Calculated properties

formula & space group & system & method & remark & valence band maximum below the vacuum level [eV] \\
\hline
HgZnTe$_{2}$ & I$\bar{4}$2d & (110) surface plane & r²SCAN+rVV10 & - & 5.2 \\
CaScO(BO$_{3}$) & Pnma & (210) surface plane & r2SCAN & - & 6.0 \\
monazite TbPO$_{4}$ & - & (011) surface plane & r2SCAN & 4f levels left out & 7.5 \\
YInSe$_{3}$ & Cmc2$_{1}$ & (010) surface plane & r²SCAN+rVV10 & - & 6.6 \\
CdSbSe$_{2}$Cl & C2/m & (10$\bar{1}$) surface plane & r²SCAN+rVV10 & - & 5.9 \\
SrLa$_{4}$Al$_{4}$TiO$_{15}$ & Pmma & (001) surface plane & r2SCAN & - & 6.5 \\
Ag3PbF6 & Cmmm & (021) surface & r2SCAN & - & 5.7 \\
Li$_{2}$MgH$_{4}$ & Pbam & (010) surface plane & r²SCAN+rVV10 & - & 6.0 \\
BiCuTe$_{2}$ & Pnma & (001) surface plane & r2SCAN & - & 5.0 \\
Cu$_{2}$MgGeTe$_{4}$ & I$\bar{4}$2m & (001) surface plane & r2SCAN & - & 4.9 \\
Na$_{3}$RuH$_{7}$ & P4$_{2}$/mnm & (101) surface plane & r2SCAN & - & 4.2 \\
RbCu$_{2}$TaTe$_{4}$ & Ama2 & (010) surface plane & r²SCAN+rVV10 & - & 4.1 \\
MgF$_{2}$ & Pbcn & (110) surface plane & r2SCAN & - & 9.0 \\
LiGdO$_{2}$ & Pnma & (011) surface plane & r2SCAN & - & 5.1 \\
NiC2O4 & P21/c & (011) surface & r²SCAN+U & - & 7.5 \\
K$_{2}$HfTe$_{3}$ & C2/m & (10$\bar{1}$) surface plane & r2SCAN & - & 4.7 \\